With PBEsol on HSE06 geometries, we obtain for a defect pair of substitutional N and substitutional S (NSi–SSi) in silicon (charge 0, spin 1/2, about C3v symmetry, nucleus: S with 3 Si at 2.31 Å, part of the defect, 2.31 Å from the atom with the most spin) (remark: the cell is far too small for this state; sensitive to the k-mesh; the isotropic part lacks core polarization) a ³³S Fermi contact hyperfine coupling of 107 MHz and a b(³³S) [A∥ = a + 2b] of 0.58 MHz.
Calculations on C diffusion into the Al-terminated Al3Ti(110) surface (1.4 C atoms/nm², from its most stable site on the surface to that up to 2.15 Å deep) with RPBE + harmonic transition-state theory on rescaled rev-vdW-DF2 geometries and vibrations (remark: not checked against measurements) yield a rate constant at 200 °C expressed as log₁₀(k/s⁻¹) of 7.4, a rate constant at 300 °C expressed as log₁₀(k/s⁻¹) of 8.4 and a rate constant at 400 °C expressed as log₁₀(k/s⁻¹) of 9.1.
With r2SCAN with a full core hole, we obtain for an O atom (neighbours Ga at 1.94 Å (which has 4 O), Zn at 2.01 Å (4 O), Zn at 2.04 Å (4 O), Ga at 2.14 Å (4 O); 2.61 Å from the defect) at an O vacancy (charge 0; the missing O was bonded to 3 Ga; nearest metals Ga at 1.6 Å, Ga at 1.7 Å, Ga at 2.4 Å, Zn at 3.0 Å and Zn at 3.4 Å) in a-GaZnO (Ga:Zn = 1:1) (remark: such values missed their lab check; a learned potential made the glass) an E_onset(with defect) − E_onset(without defect) for the same atom's O K-edge absorption of -0.16 eV and a ΔE_centroid (O K-edge XAS, relative to the same atom without the defect) of -0.17 eV.
Calculations on a surface Co atom (bonded to 9 Co, and to C and Co of the adsorbate; level with the adsorbate-free surface's top heavy atom; one of 2 alike) beside intact adsorbed CoCp(CO)2 on uncovered (0001) face of cobalt (coverage 1.19 per nm²) with r2SCAN ΔSCF on r2SCAN+rVV10 geometries (remark: its lab check passed, but had no case like this; about the mean of a spin-split line) yield a ΔEB(Co 2p3/2) relative to the substrate line of -0.07 eV, a Co 2p3/2 initial-state shift vs. the substrate line of -0.14 eV and a screening component of the substrate-referenced cobalt 2p3/2 binding-energy shift of 0.07 eV.
With r2SCAN-D4//ωB97X-D3(BJ), we obtain for the gas-phase silylation SnCl2 + SiHCl3 → Sn(SiCl3)Cl + HCl (remark: not checked against measurements; the saddle lies below the separated products) a ΔH‡(298 K) relative to separated reactants on the singlet surface of 113.0 kJ/mol.
With ωB97M-V/C-PCM//B3LYP-D4, we obtain for Si(CH3)3-NHSiH3 + NH4⁺/F⁻ (aqueous Si–N cleavage, SiCN cluster model) (3 further explicit waters, etchant at 1 mol/L, its parts already together, associative path) (remark: this method missed its lab check) a complexation free energy at 25 °C (reactant complex minus separated reactants) of 30.3 kJ/mol, a ΔG_TS1 relative to the sum of the isolated reactants (Si–F bond making, T = 25 °C) of 85.1 kJ/mol, a G(adduct intermediate) − G(separated reactants) at 25 °C of 51.9 kJ/mol and a G(product complex) − G(separated reactants) at 25 °C of 8.0 kJ/mol.
Calculations on a Zn atom (bonded to 4 O; 3.55 Å from the defect) at two interstitial H from a split H2 (charge 0; as one H on metal and a hydroxyl; the metals nearest to either H are Zn at 1.6 Å, Zn at 2.4 Å, Zn at 2.4 Å, Zn at 2.5 Å and In at 2.6 Å) in a-InZnO (In:Zn = 1:2) with LAK on r2SCAN geometries (remark: such values missed their lab check; a learned potential made the glass) yield a ⁶⁷Zn NMR quadrupolar coupling parameter C_Q of 42.3 MHz.
Calculations on the etch step (*O)2SiCl2 + HCl(g) → (*O)SiCl3 + *OH (HCl breaking the Si-O back bond; once the site has reacted with 1 HCl) on α-cristobalite SiO2(101) surface with 4.9 single silanols/nm² (1.63 nm² cell) with r2SCAN+rVV10 (remark: this method missed its lab check on barriers) yield a forward barrier from the adsorbed state of 1.81 eV, a transition-state energy relative to the separated reactants of 1.37 eV and a reverse activation energy of 0.67 eV.
Calculations on an ordered monolayer of the carboxylic acid C3H6O2 (R-COOH → RCOO* + ½ H2, R = ethyl) on bare Ir(111) (5.24 molecules per nm², 1 per cell) with rev-vdW-DF2 yield an average number of bonds formed with the substrate of 2 per molecule and a mean O_ads–Ir_surf bond length of 2.11 Å.
With PBEsol, we obtain for a H adatom on Rh(110) a distance to the closest Rh atom at the transition state for the easiest surface hop of 1.79 Å, a hTS of the easiest hop (zero at the clean surface's outermost atom) of 0.44 Å, a Bader partial charge at the lowest-barrier hop's transition state of -0.10 e and an adatom spin moment magnitude (Hirshfeld) at the lowest-barrier hopping saddle point of 0.00 Bohr magnetons.
Calculations on tetragonal (P42/nmc) ZrO2 with C on 3.12% of the anion sites and compensating vacancies on 3.12% of the O sites (stress-free, Zr32C2O60 cell) with r2SCAN+rVV10 yield an effective number of nearest neighbors of Zr of 6.7, a mean bond length at Zr sites of 2.165 Å, an effective number of nearest neighbors of O of 3.5, a mean bond length at O sites of 2.164 Å, an effective number of nearest neighbors of C of 4.0 and a mean bond length at C sites of 2.167 Å.
With RPBE at r2SCAN's lattice, we obtain for a defect pair of N replacing O and Na replacing Zn (NO–NaZn) in zinc(II) oxide (charge -1, C3v symmetry, local vibrational mode: the 2nd highest of 2, in a phonon gap) (remark: its lab check passed, but had no case like this) a mode frequency (harmonic) of 374 cm-1.
Calculations on the transition state of the gas-phase protolysis Ni(CH2CHCH2)Cp + CH3CH(CH3)OH → Ni(CH3CH(CH3)O)Cp + CH3CHCH2 (singlet path) with ωB97X-D3(BJ) (remark: spin-contaminated) yield a length of the breaking Ni–C bond of 2.06 Å, a Mayer bond order of the breaking Ni–C bond of 0.96, a length of the breaking H–O bond of 1.25 Å, a Mayer bond order of the breaking H–O bond of 0.38, a bond-forming Ni···O distance of 1.90 Å and a Mayer bond index for the forming Ni-O bond of 0.58.
Calculations on gaseous MoCp(NH2)2 (name: diamido(cyclopentadienyl)molybdenum) with binary-encounter-Bethe (BEB) theory on G0W0 levels//ωB97X-D3(BJ) (remark: not checked against measurements; a ground state's spin is unsure) yield a ⟨σ_ion v⟩ for Maxwellian electrons at kT_e = 2 eV of 1.9e-15 m³/s, a ⟨σ_ion v⟩ for Maxwellian electrons at kT_e = 3 eV of 1e-14 m³/s, a ⟨σ_ion v⟩ for Maxwellian electrons at kT_e = 5 eV of 4.8e-14 m³/s and a ⟨σ_ion v⟩ for Maxwellian electrons at kT_e = 10 eV of 2e-13 m³/s.
With r2SCAN+rVV10, we obtain for the reaction Si-N + HCl → Si-Cl + H-N of one molecule with one Si-N bond in silicon-rich amorphous SiN:H containing 13 at.% hydrogen (modeled as Si52N56H16) (mean over 3 typical bonds) (remark: this method missed its lab check on reaction energies; the glass is a bond-switching model; many such bonds gave no path; at some sites the attacked bond doesn't fully break) an energy of reaction from the separated gas molecule and glass, negative when energetically favored of 0.66 eV.
Calculations on Pd replacing Si (PdSi) in beta-silicon nitride [P63/m, hexagonal] (charge -2, spin 1, about Cs symmetry, nucleus: N with 2 Si at 1.65 Å and 1 Pd at 2.06 Å, 2.06 Å from the atom with the most spin) with HSE06 yield a local p-channel spin population (PAW-sphere projection) of 0.113 electrons.
Calculations on Sc replacing Ti (ScTi) in tetragonal barium titanium oxide [P4mm, tetragonal] (with the pure elements as reservoirs) with r2SCAN with HSE06 band edges (remark: the perfect host is probably unstable at 0 K; not checked against measurements) yield an E_form (EF at midgap) of 0.35 eV and a favoured charge state with the Fermi energy at the middle of the band gap of -1 e.
With PBEsol on rescaled r2SCAN geometries, we obtain for cleavage fracture on (111) planes in cobalt aluminide [Pm-3m, cubic] (cut between atomic planes 0.81 Å apart, with Al outermost on one side and Co on the other) (remark: not checked against measurements) a relaxed work of separation W_sep in the 1×1 surface cell (both surfaces combined) of 5.99 J/m².
Calculations on SiHOC(CH3)(CHC(CH3)(O))(a) → SiOC(CH3)(CHC(CH3)(O))(a) + H(a) over ScSi(010) (Sc/Si-terminated, axes c < a < b) with harmonic transition-state theory on optB88-vdW//rev-vdW-DF2 (remark: the same calculation in rev-vdW-DF2 missed its lab check on barriers; the barrier may be too low, as DFT didn't follow the whole path) yield a log10 k_fwd (s⁻¹) at 200 °C of 5.3, a log10 k_fwd (s⁻¹) at 300 °C of 6.7, a log10 k_fwd (s⁻¹) at 400 °C of 7.7 and a log10 kb (s⁻¹ per site, unit coverages) at 300 °C of 6.4.
Calculations on the reaction Al(CH3CH(CH2)CH3)2Cl* → Al(CH3CH(CH2)CH3)Cl* + CH3CH(CH2)CH3* on Al/Cu-terminated η2-CuAl(001) (axes b < c < a) with harmonic transition-state theory on RPBE//rev-vdW-DF2 (remark: no saddle was found on the path) yield a log10 k_fwd (s⁻¹) at 200 °C of 13.0, a log10 k_fwd (s⁻¹) at 300 °C of 13.1, a log10 k_fwd (s⁻¹) at 400 °C of 13.1, a log10 kb (s⁻¹ per site, unit coverages) at 300 °C of 8.5 and a log10 of the fraction of gas-phase collisions with the surface that lead to reaction at 300 °C of -3.0.
With RPBE//rev-vdW-DF2, we obtain for Ni(iPr-dad)2 adsorbed on Ni/Si-terminated NiSi(111) precovered with 3.9 Cl per nm² (1.54 nm² cell, iPr-dad: 1,4-diisopropyl-1,4-diazabutadiene) (remark: the same calculation in rev-vdW-DF2 missed its lab check on clean surfaces; includes a transfer of charge that depends on the cell, and is probably overstated; the search may have missed a lower arrangement of the layer; it binds differently on the clean surface) a coverage-induced change in adsorption energy from the clean surface (positive if weaker) of -0.63 eV.
With r2SCAN+rVV10, we obtain for perovskite BaZrO3 with 1 Mg substituting for Zr and 1 O vacancy per 8 formula units (lowest arrangement found, stress-free, space group P4mm) (remark: not checked against measurements; its symmetry isn't settled) an average distance from Ba to its bonded neighbors of 2.946 Å, a minimum first-shell bond length R_min of Ba of 2.865 Å, an effective number of neighbours coordinating barium of 11.3, a maximum deviation of barium from its ideal crystallographic position of 0.11 Å, an average distance from Zr to its bonded neighbors of 2.087 Å and a minimum first-shell bond length R_min of Zr of 1.905 Å.
With r2SCAN with half a core hole, we obtain for the O atom (of those within 4 Å) whose 1s level changes most at an O vacancy (charge 0) in amorphous In-Ga oxide (In:Ga = 1:2) (remark: such values missed their lab check; a learned potential made the glass; some sites may ionize in a larger cell; some sites include a lasting rearrangement of the glass) an average O K-edge XAS onset for the 3 atoms with 2 In and 2 Ga nearest neighbors (σ_abs = 0.25 Mb, 1 eV broadening, calibrated against the measured peak of ZnO) of 531.55 eV, an average O K-edge XAS onset for the 14 atoms with 1 In and 2 Ga nearest neighbors (σ_abs = 0.25 Mb, 1 eV broadening, calibrated against the measured peak of ZnO) of 532.15 eV, a center of gravity of the O K-edge absorption from 528 to 548 eV (mean of 33 sites, 1 eV broadening, energy scale calibrated to the measured ZnO peak) of 538.92 eV, a spectral centre of mass of the O K-edge absorption (528 to 548 eV, 1 eV smearing, calibrated using the measured peak of ZnO, minimum among 33 sites) of 538.30 eV, a center of gravity of the O K-edge absorption spectrum between 528 and 548 eV (broadened by 1 eV, calibrated against the measured peak of ZnO, highest of 33 sites) of 539.54 eV and an O K-edge centroid scatter (1σ, 33 sites) of 0.35 eV.
With DD-PBE0 on HSE06 geometries, we obtain for a defect pair of Li replacing Ga and a F interstitial defect (Li_{Ga}–F_{i}) in gallium(III) nitride (charge -2, spin 1/2, about Cs symmetry, nucleus: Ga with 4 N at 1.95 to 1.97 Å, 2.66 Å from the atom with the most spin) (remark: the isotropic part lacks core polarization) an isotropic hf interaction constant a of ⁶⁹Ga of -28.8 MHz and a dipolar hyperfine coupling T(⁶⁹Ga) (A∥ = A_iso + 2T) of 0.87 MHz.